First-principles data

DFT-r2SCAN gives rhombohedral NiAlPr2O6 (R-3) (remark: doubtful: the cell and its end members may not have kept one structure) an alloy formation enthalpy from the R-3c parent compounds PrNiO3 and PrAlO3 of 28.99 meV per atom.